DFT results

non-crystalline In2O3, In atom (bonded to 6 O at 2.05 to 2.43 Å), defect-free, quenched sample 7; LAK on r²SCAN geometries (remark: such values missed their lab check, which had only other elements; a learned potential made the glass); quadrupole coupling C_Q of ¹¹⁵In: -311 MHz